Rh2Si (space group Pnma) (0.2 at.% excess Si) was studied in r²SCAN + dilute-defect thermodynamics (remark: this method missed its lab check on diffusion in compounds), where its E_a^eff (V_Rh, a axis, 300 °C), formation + migration equals 2.05 eV, its E_a^eff (V_Si, a axis, 300 °C), formation + migration equals 5.88 eV, its effective activation energy for diffusion along a via the Si antisite-vacancy pair at 300 °C (formation + migration) equals 1.57 eV, its Q_eff (E_f + E_m) for diffusion via Rh interstitials, ∥ a, 300 °C equals 5.61 eV and its Q_eff (E_f + E_m) for diffusion via Si interstitials, ∥ a, 300 °C equals 2.88 eV.